DFT results

Co<sub>2</sub>VTiCaSb<sub>3</sub> (P3m1, #156) by r²SCAN -> calculated band gap 0.24 eV
V<sub>3</sub>TaO<sub>10</sub> (P4/n, #85), (001)-oriented surface by r2SCAN+rVV10 -> surface energy 0.42 J/m²